Simulation summary

## substitutional La on the Mo site in amorphous Mo2C, unweighted average over sites
RPBE on r2SCAN geometries results
remark: not checked against measurements; a learned potential made the glass; only 1 site gave a value; sites were chosen for an easy hop of the host's atom
binding energy of the solute–V_Mo pair at neighbouring sites (positive = bound): 1.21 eV
activation barrier for a jump into an adjacent vacant Mo site: 0.15 eV
activation energy of the vacancy hop relative to that of Mo itself (difference in barriers minus vacancy binding): -1.66 eV